{"formula": "tetragonal PtS", "xc": "DFT (PBEsol)", "elastic constant C33 [GPa]": 327.2, "elastic constant C44 [GPa]": 28.33, "Poisson's ratio (Hill average)": 0.395, "longitudinal speed of sound in a polycrystal [km/s]": 4.344, "transverse speed of sound in a polycrystal [km/s]": 1.810, "elastic Debye temperature [K]": 231.4}
{"formula": "ZnCd₂STe₂", "sg": "I4̄m2, tetragonal", "xc": "DFT (PBEsol)", "elastic constant C33 [GPa]": 64.67, "elastic constant C44 [GPa]": 24.39, "Poisson's ratio (Hill average)": 0.341, "longitudinal speed of sound in a polycrystal [km/s]": 3.653, "transverse speed of sound in a polycrystal [km/s]": 1.797, "elastic Debye temperature [K]": 195.9}
{"formula": "Zr₄CuGa", "sg": "I422, tetragonal", "xc": "DFT (PBEsol)", "elastic constant C33 [GPa]": 157.8, "elastic constant C44 [GPa]": 25.71, "Drude plasma energy (mean over directions) [eV]": 2.575, "Drude plasma energy (in the basal plane) [eV]": 2.447, "Drude plasma energy (along c) [eV]": 2.815, "resistivity times mean free path, ρλ (mean over directions) [10⁻¹⁶ Ω m²]": 18.49}
{"formula": "Sr₂Au", "sg": "I4/mmm, tetragonal", "xc": "DFT (PBEsol)", "elastic constant C33 [GPa]": 36.92, "elastic constant C44 [GPa]": 11.92, "Drude plasma energy (mean over directions) [eV]": 4.340, "Drude plasma energy (in the basal plane) [eV]": 4.283, "Drude plasma energy (along c) [eV]": 4.452, "resistivity times mean free path, ρλ (mean over directions) [10⁻¹⁶ Ω m²]": 15.24}
{"formula": "Hf₃W₂", "sg": "R3̄m, rhombohedral", "xc": "HSE06 hybrid DFT", "elastic constant C33 [GPa]": 315.5, "elastic constant C44 [GPa]": 72.62, "Poisson's ratio (Hill average)": 0.272, "longitudinal speed of sound in a polycrystal [km/s]": 4.242, "transverse speed of sound in a polycrystal [km/s]": 2.376, "elastic Debye temperature [K]": 292.3}
{"formula": "MgHfCu2Ga2", "sg": "P-3m1", "xc": "DFT (PBEsol)", "elastic constant C33 [GPa]": 132.2, "elastic constant C44 [GPa]": 37.76, "Drude plasma energy (mean over directions) [eV]": 5.420, "Drude plasma energy (in the basal plane) [eV]": 5.245, "Drude plasma energy (along c) [eV]": 5.754, "resistivity times mean free path, ρλ (mean over directions) [10⁻¹⁶ Ω m²]": 13.39}
{"formula": "YSc₂In₃", "sg": "P4/mmm, tetragonal", "xc": "DFT (PBEsol)", "elastic constant C33 [GPa]": 83.12, "elastic constant C44 [GPa]": 58.66, "Drude plasma energy (mean over directions) [eV]": 2.927, "Drude plasma energy (in the basal plane) [eV]": 3.116, "Drude plasma energy (along c) [eV]": 2.508, "resistivity times mean free path, ρλ (mean over directions) [10⁻¹⁶ Ω m²]": 26.54}
{"formula": "AgZnAsO₄", "sg": "I4̄, tetragonal", "xc": "DFT (PBEsol)", "elastic constant C33 [GPa]": 42.07, "elastic constant C44 [GPa]": 20.67, "Poisson's ratio (Hill average)": 0.351, "longitudinal speed of sound in a polycrystal [km/s]": 3.667, "transverse speed of sound in a polycrystal [km/s]": 1.757, "elastic Debye temperature [K]": 241.2}
{"formula": "Ti₂NP", "sg": "P6₃/mmc, hexagonal", "xc": "DFT (PBEsol)", "elastic constant C33 [GPa]": 403.4, "elastic constant C44 [GPa]": 195.4, "Poisson's ratio (Hill average)": 0.228, "longitudinal speed of sound in a polycrystal [km/s]": 9.022, "transverse speed of sound in a polycrystal [km/s]": 5.353, "elastic Debye temperature [K]": 774.6}
{"formula": "Ta₄Mo₃", "sg": "R3̄m, rhombohedral", "xc": "DFT (PBEsol)", "elastic constant C33 [GPa]": 345.6, "elastic constant C44 [GPa]": 106.4, "Poisson's ratio (Hill average)": 0.342, "longitudinal speed of sound in a polycrystal [km/s]": 4.925, "transverse speed of sound in a polycrystal [km/s]": 2.415, "elastic Debye temperature [K]": 317.2}
{"formula": "Zn₃Al₂Se₆", "sg": "R3, rhombohedral", "xc": "DFT (PBEsol)", "elastic constant C33 [GPa]": 102.4, "elastic constant C44 [GPa]": 21.72, "Poisson's ratio (Hill average)": 0.270, "longitudinal speed of sound in a polycrystal [km/s]": 4.054, "transverse speed of sound in a polycrystal [km/s]": 2.277, "elastic Debye temperature [K]": 263.9}
{"formula": "Sn2PbSi", "sg": "P-6m2", "xc": "DFT (PBEsol)", "elastic constant C33 [GPa]": 83.92, "elastic constant C44 [GPa]": 16.45, "Poisson's ratio (Hill average)": 0.321, "longitudinal speed of sound in a polycrystal [km/s]": 3.324, "transverse speed of sound in a polycrystal [km/s]": 1.705, "elastic Debye temperature [K]": 179.1}
{"formula": "Sc₃HfGa₂C₂", "sg": "P3m1, trigonal", "xc": "DFT (PBEsol)", "elastic constant C33 [GPa]": 203.2, "elastic constant C44 [GPa]": 58.82, "Poisson's ratio (Hill average)": 0.233, "longitudinal speed of sound in a polycrystal [km/s]": 5.758, "transverse speed of sound in a polycrystal [km/s]": 3.399, "elastic Debye temperature [K]": 440.4}
{"formula": "Ta₂W₃CN₄", "sg": "P6̄m2, hexagonal", "xc": "DFT (PBEsol)", "elastic constant C33 [GPa]": 745.6, "elastic constant C44 [GPa]": 119.2, "Poisson's ratio (Hill average)": 0.299, "longitudinal speed of sound in a polycrystal [km/s]": 6.207, "transverse speed of sound in a polycrystal [km/s]": 3.326, "elastic Debye temperature [K]": 506.5}
{"formula": "LaNiAl3", "sg": "I4mm", "xc": "DFT (PBEsol)", "elastic constant C33 [GPa]": 142.2, "elastic constant C44 [GPa]": 53.66, "Drude plasma energy (mean over directions) [eV]": 4.277, "Drude plasma energy (in the basal plane) [eV]": 4.395, "Drude plasma energy (along c) [eV]": 4.032, "resistivity times mean free path, ρλ (mean over directions) [10⁻¹⁶ Ω m²]": 13.66}
{"formula": "Pb3SeTe2", "sg": "P-3m1", "xc": "r2SCAN meta-GGA", "elastic constant C33 [GPa]": 65.78, "elastic constant C44 [GPa]": 41.77, "Poisson's ratio (Hill average)": 0.249, "longitudinal speed of sound in a polycrystal [km/s]": 3.175, "transverse speed of sound in a polycrystal [km/s]": 1.834, "elastic Debye temperature [K]": 188.9}
{"formula": "Ba₂NbSnO₆", "sg": "P4/mmm, tetragonal", "xc": "HSE06 hybrid DFT", "elastic constant C33 [GPa]": 221.1, "elastic constant C44 [GPa]": 80.91, "Poisson's ratio (Hill average)": 0.234, "longitudinal speed of sound in a polycrystal [km/s]": 6.120, "transverse speed of sound in a polycrystal [km/s]": 3.607, "elastic Debye temperature [K]": 491.7}
{"formula": "KRbMg₂Bi₂", "sg": "P4mm, tetragonal", "xc": "DFT (PBEsol)", "elastic constant C33 [GPa]": 29.08, "elastic constant C44 [GPa]": 9.34, "Poisson's ratio (Hill average)": 0.242, "longitudinal speed of sound in a polycrystal [km/s]": 2.803, "transverse speed of sound in a polycrystal [km/s]": 1.635, "elastic Debye temperature [K]": 166.5}
{"formula": "Ru₃Mo₃Al₂", "sg": "R32, rhombohedral", "xc": "HSE06 hybrid DFT", "elastic constant C33 [GPa]": 370.2, "elastic constant C44 [GPa]": 120.5, "Poisson's ratio (Hill average)": 0.325, "longitudinal speed of sound in a polycrystal [km/s]": 6.425, "transverse speed of sound in a polycrystal [km/s]": 3.273, "elastic Debye temperature [K]": 450.5}
{"formula": "V3PdCu", "sg": "I4mm", "xc": "DFT (PBEsol)", "elastic constant C33 [GPa]": 268.2, "elastic constant C44 [GPa]": 67.02, "Drude plasma energy (mean over directions) [eV]": 3.624, "Drude plasma energy (in the basal plane) [eV]": 3.981, "Drude plasma energy (along c) [eV]": 2.775, "resistivity times mean free path, ρλ (mean over directions) [10⁻¹⁶ Ω m²]": 11.91}
{"formula": "MgAg₂SiSe₄", "sg": "I4̄2m, tetragonal", "xc": "DFT (PBEsol)", "elastic constant C33 [GPa]": 70.02, "elastic constant C44 [GPa]": 19.78, "Poisson's ratio (Hill average)": 0.380, "longitudinal speed of sound in a polycrystal [km/s]": 3.932, "transverse speed of sound in a polycrystal [km/s]": 1.729, "elastic Debye temperature [K]": 199.9}
{"formula": "Pd2RhIn3", "sg": "P-3m1", "xc": "HSE12s", "elastic constant C33 [GPa]": 221.5, "elastic constant C44 [GPa]": 29.65, "Poisson's ratio (Hill average)": 0.397, "longitudinal speed of sound in a polycrystal [km/s]": 4.167, "transverse speed of sound in a polycrystal [km/s]": 1.724, "elastic Debye temperature [K]": 225.8}
{"formula": "TaMo2", "sg": "P4/mmm", "xc": "DFT (PBEsol)", "elastic constant C33 [GPa]": 445.9, "elastic constant C44 [GPa]": 90.56, "Drude plasma energy (mean over directions) [eV]": 7.368, "Drude plasma energy (in the basal plane) [eV]": 7.504, "Drude plasma energy (along c) [eV]": 7.090, "resistivity times mean free path, ρλ (mean over directions) [10⁻¹⁶ Ω m²]": 7.653}
{"formula": "LaMo₂Ga₂C", "sg": "P4/mmm, tetragonal", "xc": "HSE06 hybrid DFT", "elastic constant C33 [GPa]": 230.7, "elastic constant C44 [GPa]": 96.78, "Poisson's ratio (Hill average)": 0.217, "longitudinal speed of sound in a polycrystal [km/s]": 6.229, "transverse speed of sound in a polycrystal [km/s]": 3.747, "elastic Debye temperature [K]": 478.7}